Formula	Symmetry	experiment	Theory	Magnetic moment [μB per atom]
HgB2S4	#2	-	r2SCAN+rVV10	0.00
LaScIrO6	#12	-	r2SCAN	0.00
Mn2OCl2	P-3m1	-	r2SCAN	0.00
SiS2	#14	-	rev-vdW-DF2	0.00
CoBeB	Pnma	-	r2SCAN	0.00
CsSbP2S6	P21	-	r2SCAN+rVV10	0.00
BaFe2Se3	#38	-	r2SCAN	0.00
Gd3Bi3O8Cl2	#99	-	PBE	0.44
Mn2Co4InSb	P4/mmm	-	PBE	1.26
Na3Cu7S7	#160	-	r2SCAN	0.00
WReB2	#109	-	r2SCAN	0.00
Zn4TeS3	I-42m	-	HSEsol	0.00
NiPtF6	#163	NiPtF6 (phase not stated): saturation moment per atom 0.138 μB (4.2 K)	PBE	0.25
Nb4O5Cl8	#5	-	r2SCAN+rVV10	0.00
RbPaF6	#67	-	r2SCAN+rVV10	0.00
NaAuCO3	#140	-	r2SCAN	0.00
NaGeO(AsO4)	Pnma	-	r2SCAN	0.00
SrPbMnO4	#12	-	r2SCAN+rVV10	0.00
Na2CoP2O7	#2	-	r2SCAN	0.00
YFe3Co2	#66	-	r2SCAN	1.76
NaRh6Ge4	#187	-	PBEsol	0.00
Mn3Cr3O8	#12	-	r2SCAN+U	0.21
CsBaAu3	Pm-3m	-	r2SCAN+rVV10	0.00
Pt5Ga2	#123	-	PBE	0.00